TM run on C6H18B3Cl6N3Pb3 (space group R3c, #161) (remark: doubtful) finished: hole effective mass (harmonic mean over directions) = 1.886 m0
MS0 run on C2Cl4N3P (space group Cmcm, #63), at 2 GPa finished: hole effective mass (harmonic mean over directions) = 1.601 m0
r²SCAN run on KLiSe (space group P4/nmm, #129) (remark: doubtful) finished: hole effective mass (harmonic mean over directions) = 1.052 m0
PBEsol+D3 run on In2Ga2GeO8 (space group C2/m, #12), -3% biaxial strain in the (001) plane (remark: doubtful) finished: hole effective mass (harmonic mean over directions) = 5.464 m0
r²SCAN run on RbKMgSnTe4 (space group P4222, #93) finished: hole effective mass (harmonic mean over directions) = 0.936 m0, energy relative to the ordered I222 structure = 71.56 meV/atom
GGA-PBEsol run on ZrTiO4 (space group Pmmm, #47), -1.2% uniaxial strain along [010] finished: hole effective mass (harmonic mean over directions) = 2.128 m0, strain energy Es = 2.207 meV/atom, axial stress under uniaxial loading (tensile positive) = -4.753 GPa
GGA-PBEsol run on AlGeTaO6 (space group P42nm, #102) finished: hole effective mass (harmonic mean over directions) = 1.621 m0
r2SCAN+D3(BJ) run on rhombohedral KNbO3 (space group R3m, #160), -4.5% biaxial strain in the (11-20) plane, other dimensions held (remark: doubtful) finished: hole effective mass (harmonic mean over directions) = 1.387 m0
r²SCAN run on NaNbWO6 (space group P-421m, #113), +1% biaxial strain in the (001) plane, other dimensions held finished: hole effective mass (harmonic mean over directions) = 3.925 m0, strain energy Es = 2.357 meV/atom, average in-plane normal stress (+ tensile, − compressive) = 3.370 GPa
BLYP run on Sr3TaN3 (space group Cmcm, #63) (remark: doubtful) finished: hole effective mass (harmonic mean over directions) = 1.375 m0
GGA-PBEsol run on Zn2HgTe3 (space group P1), -1.2% uniaxial strain along [001] (remark: doubtful: the gap is so narrow that the bands may be inverted) finished: hole effective mass (harmonic mean over directions) = 0.296 m0
r2SCAN+D3(BJ) run on C16H4Cl4N4 (space group P-1, #2), at 1.5 GPa (remark: doubtful) finished: hole effective mass (harmonic mean over directions) = 1.519 m0
r²SCAN run on Sr2V2O7 (space group C2/m, #12) finished: hole effective mass (harmonic mean over directions) = 2.933 m0
SG4 run on TaNbI6Br2 (space group C2), +1.5% uniaxial strain along [010] (remark: doubtful) finished: hole effective mass (harmonic mean over directions) = 0.884 m0
r2SCAN+D3(BJ) run on C10H12O8 (space group P-1), at 4.5 GPa finished: hole effective mass (harmonic mean over directions) = 3.336 m0
GGA-PBEsol run on Sc3GaAl3N7 (space group R3m, #160), +2% uniaxial strain along [1-100], other dimensions held finished: hole effective mass (harmonic mean over directions) = 0.601 m0, strain energy Es = 5.313 meV/atom, axial stress under uniaxial loading (tensile positive) = 8.883 GPa
r²SCAN run on B4N3P (space group Amm2) finished: hole effective mass (harmonic mean over directions) = 0.289 m0
GGA-PBEsol run on Cd2Pb3SnS6 (space group P3m1, #156) finished: hole effective mass (harmonic mean over directions) = 0.239 m0, Voigt–Reuss–Hill shear modulus = 29.34 GPa, Young's modulus (Voigt–Reuss–Hill average) = 76.85 GPa, single-crystal elastic constant C11 = 101.8 GPa, single-crystal elastic constant C12 = 47.55 GPa
GGA-PBEsol run on RbK4CuAs2 (space group R-3m, #166), on the lattice of RbK4CuSb2 (remark: doubtful: the gap is so narrow that the bands may be inverted) finished: hole effective mass (harmonic mean over directions) = 0.996 m0
HLE17 run on Pb2Cd2S3Te (space group P4mm, #99) finished: hole effective mass (harmonic mean over directions) = 0.187 m0
GGA-PBEsol run on Al4SnSb2Se (space group I-42m), on the lattice of Ga4SnSb2Se finished: hole effective mass (harmonic mean over directions) = 0.232 m0, Voigt–Reuss–Hill shear modulus = 26.80 GPa, Young's modulus (Voigt–Reuss–Hill average) = 69.24 GPa, single-crystal elastic constant C11 = 79.38 GPa, single-crystal elastic constant C12 = 44.61 GPa
r2SCAN+D3(BJ) run on C8H6N2O2S4 (space group P-1, #2) finished: hole effective mass (harmonic mean over directions) = 0.810 m0
GGA-PBEsol run on Au2ZnSiSe2Te2 (space group C2, #5) (remark: doubtful) finished: hole effective mass (harmonic mean over directions) = 1.068 m0
TASK run on Al8As7Sb (space group R3, #146) finished: hole effective mass (harmonic mean over directions) = 0.275 m0, median optical transition energy = 4.862 eV
GGA-PBEsol run on Ca4H6BrCl (space group C2/m, #12) finished: hole effective mass (harmonic mean over directions) = 0.204 m0
r²SCAN run on Ba2MnP2O8 (space group C2/m, #12), +1.6% biaxial strain in the (001) plane, other dimensions held (remark: doubtful) finished: hole effective mass (harmonic mean over directions) = 1.949 m0
rev-vdW-DF2 run on KSbBr4 (space group C2/m, #12) finished: hole effective mass (harmonic mean over directions) = 0.912 m0, Voigt–Reuss–Hill shear modulus = 7.10 GPa, Young's modulus (Voigt–Reuss–Hill average) = 18.10 GPa, Poisson's ratio (Voigt–Reuss–Hill average) = 0.274
LDA run on C8H9NOS (space group P-1, #2), at 1.5 GPa (remark: doubtful) finished: hole effective mass (harmonic mean over directions) = 2.621 m0
TM run on scheelite-type ZrGeO4 (remark: doubtful) finished: hole effective mass (harmonic mean over directions) = 1.480 m0
r²SCAN run on ZrSnPt2S8 (space group C2/m, #12) finished: hole effective mass (harmonic mean over directions) = 0.851 m0
GGA-PBEsol run on LaCN2Cl (space group P21/m, #11) (remark: doubtful) finished: hole effective mass (harmonic mean over directions) = 0.859 m0
MS2 run on Cd3MgS2Te2 (space group Pmm2) finished: hole effective mass (harmonic mean over directions) = 0.322 m0